{"compound": "Ag3AsSe3", "space_group": "No. 161", "system": "(0001)-plane biaxial strain: +1.5%, cell clamped out of plane", "method": "PET-OMAD-S (machine-learned potential)", "remark": "doubtful: this method may have relaxed the cell to another structure than the given one", "strain energy [meV per atom]": 0.321, "direction-averaged in-plane stress σip (positive for tension) [GPa]": 0.341}
{"compound": "SnGeSe2", "space_group": "R-3m", "system": "+1.2% biaxial strain in the (0001) plane", "method": "DFT (LDA)", "strain energy [meV per atom]": 2.116, "direction-averaged in-plane stress σip (positive for tension) [GPa]": 1.195}
{"compound": "Sn5Ge5Si6", "space_group": "No. 8", "system": "(001) in-plane biaxial strain of +1.5%", "method": "PET-OMat-S (machine-learned potential)", "strain energy [meV per atom]": 3.883, "direction-averaged in-plane stress σip (positive for tension) [GPa]": 1.560}
{"compound": "zirconium tetrabromide (ZrBr4)", "space_group": "No. 13", "system": "(001) in-plane biaxial strain of +3%", "method": "r²SCAN+D3(BJ)", "strain energy [meV per atom]": 2.944, "direction-averaged in-plane stress σip (positive for tension) [GPa]": 0.475}
{"compound": "Pb2ZrSnO6", "space_group": "Amm2", "system": "+1% biaxial strain in the (001) plane", "method": "DFT-PBEsol", "strain energy [meV per atom]": 1.907, "direction-averaged in-plane stress σip (positive for tension) [GPa]": 2.423}
{"compound": "bismuthinite (bismuth sulfide)", "system": "(001)-plane biaxial strain: +2.4%, cell clamped out of plane", "method": "r²SCAN+D3(BJ)", "strain energy [meV per atom]": 7.195, "direction-averaged in-plane stress σip (positive for tension) [GPa]": 1.854}
{"compound": "Ru5Co3Al8 intermetallic", "space_group": "No. 47", "system": "sheared by +1.12% between the [010] and [001] axes", "method": "PET-OMat-S (machine-learned potential)", "strain energy [meV per atom]": 0.611, "shearing stress (τ) [GPa]": 1.349}
{"compound": "Cs2PbSnCl6", "space_group": "P4/m", "system": "-1% uniaxial strain along [110]", "method": "PET-OMAD-S+D3(BJ) (machine-learned potential)", "strain energy [meV per atom]": 0.379, "uniaxial tensile stress (negative in compression) [GPa]": -0.373}